Simulation summary

## Sr4AlNbO8 in P2_1/c, F dopant on an O site (F_O), at (0.16, 0.7, 0.02), Wyckoff 4e, for the growth condition that minimizes the defect's E_f
r2SCAN with HSE06 band edges results
remark: further charges may be stable
formation energy with Fermi level in mid gap: -0.62 eV

## α-calcium fluoride, Li dopant on a Ca site (Li_Ca), in the growth limit that most favours this defect
r2SCAN with HSE06 band edges results
formation energy with Fermi level in mid gap: -0.76 eV

## CZTS (Cu2ZnSnS4) in I-4, Mg dopant on a Cu site (Mg_Cu), Wyckoff position 2c at (0, 0.5, 0.25), growth conditions giving the defect its lowest formation energy
r2SCAN with HSE06 band edges results
formation energy with Fermi level in mid gap: 0.53 eV

## RbSb2 in C2/m, Sb-site vacancy (V_Sb), Wyckoff 4i, x = 0.43, y = 0, z = 0.18, growth conditions giving the defect its lowest formation energy
r2SCAN+rVV10 with HSE06 band edges results
formation energy with Fermi level in mid gap: 0.60 eV

## Ag2AlBS4 in I-4, Si dopant on an Al site (Si_Al), in the growth limit that most favours this defect
r2SCAN with HSE06 band edges results
remark: further charges may be stable
formation energy with Fermi level in mid gap: 1.14 eV

## Lu4Zr3O12 in P1, Zr interstitial (Zr_i), in the growth limit that most favours this defect
r2SCAN with HSE06 band edges results
formation energy with Fermi level in mid gap: 0.31 eV

## cesium tetrathioarsenate (Cs3AsS4) in Pnma, S-on-As antisite (S_As), in the growth limit that most favours this defect
r2SCAN+rVV10 with HSE06 band edges results
formation energy with Fermi level in mid gap: 1.21 eV

## M-YTaO4 in C2/c, interstitial O, in the growth that favours it most
r2SCAN with HSE06 band edges results
formation energy with Fermi level in mid gap: 2.54 eV

## Al4C2SeS in I-4, S-site vacancy (V_S), in the growth limit that most favours this defect
r2SCAN with HSE06 band edges results
remark: further charges may be stable
formation energy with Fermi level in mid gap: 1.41 eV

## ordered Ga0.25Al0.75N in P-43m, N-on-Al antisite (N_Al), in the growth limit that most favours this defect
r2SCAN with HSE06 band edges results
formation energy with Fermi level in mid gap: 9.19 eV

## Ba2YAlSe5 in P-1, N on Se's site, site 2i at 0.21 0.41 0.93, in the growth that favours it most
r2SCAN+rVV10 with HSE06 band edges results
remark: further charges may be stable
formation energy with Fermi level in mid gap: 2.92 eV

## ZrCoBi in F-43m, Zr vacancy, in the growth that favours it most
r2SCAN with HSE06 band edges results
remark: further charges may be stable
formation energy with Fermi level in mid gap: 1.88 eV

## zinc-blende InAs in F-43m, Li on In's site, in the growth that favours it most
r2SCAN+rVV10 with HSE06 band edges results
remark: further charges may be stable
formation energy with Fermi level in mid gap: 1.70 eV

## LSO (lutetium oxyorthosilicate), P dopant on a Si site (P_Si), in the growth limit that most favours this defect
r2SCAN with HSE06 band edges results
remark: further charges may be stable
formation energy with Fermi level in mid gap: -0.41 eV

## quicklime (CaO), O interstitial (O_i), in the growth limit that most favours this defect
r2SCAN with HSE06 band edges results
formation energy with Fermi level in mid gap: 2.53 eV

## BaLaAgSe2S in Cmcm, interstitial H (H_i), in the growth limit that most favours this defect
r2SCAN+rVV10 with HSE06 band edges results
formation energy with Fermi level in mid gap: 1.70 eV